Formula; Symmetry; Functional; Doping-limit window width [eV]
ScSbS3; Pnma; derived from HSE06, and from the study of doping limits (r2SCAN+rVV10, against HSE06's band edges); 1.25